DFT results

Formula	Symmetry	Theory	Volume [Å^3/atom]
AgHg2GaTe4	I-42m, tetragonal	MACE-MPA-0 (machine-learned potential)	34.6